Computed values

At the r²SCAN level, Lu5Ir3 in P63/mcm shows a reflectance (450 nm) of 54 %, a reflectance (550 nm) of 52 %, a reflectance (633 nm) of 60 % and a reflectance (650 nm) of 60 %.